We ran optB88-vdW on ZrPtS2Se2 (P-3m1) (+2.25% shear strain between [1-100] and [11-20]) and found that its average DOS within approximately ±0.4 eV of the Fermi level is 0.152 states/eV per atom.